Computed values

## cubic Si(110) covered by cubic Ag2MoO4(110)
r²SCAN+rVV10 results
ideal work of separation: 2.07 J/m2
minimum distance across the interface d_min: 1.68 angstrom
interface dipole potential: 0.513 eV